| crystal | theory | remark | log10 of the forward rate constant in s⁻¹ (200 °C) | log10 of the forward rate constant in s⁻¹ (300 °C) | log10 of the forward rate constant in s⁻¹ (400 °C) | log10 of the backward rate constant in s⁻¹ (300 °C, per site at unit coverages) |
|---|---|---|---|---|---|---|
| reaction MoCp2* → Mo(cyclo[CCHCHCHCH])(Cp)* + H* on Mo(321) | harmonic transition-state theory on r2SCAN+rVV10//rev-vdW-DF2 | the same calculation in rev-vdW-DF2 missed its lab check on barriers | 9.0 | 9.9 | 10.5 | 4.1 |